DFT (r2SCAN) predicts that Ru substituting for Fe (site 2 of 2) in Fe2TlSnO6 [R3] (1 in 8) (remark: doubtful) has a mean density of states in a window of roughly ±0.4 eV centred on EF of 0.355 states/eV per atom, a spin polarization near the Fermi level of -8.33 %, a total spin moment per cell of 4.535 Bohr magnetons and a highest spin magnetic moment among all atomic sites of 3.873 Bohr magnetons.